Computed values

compound; space group; theory; remark; result
orthorhombic Hf2P; Pnnm; rev-vdW-DF2; not checked against measurements; formation energy (from solid Hf and black phosphorus) -1.02 eV per atom
the gas-phase dissociation BOCl2⁺ (rearranged) → BOCl⁺ + Cl; -; ωB97M-V//ωB97X-D3(BJ); not checked against measurements; dissociation energy at 0 K 2.92 eV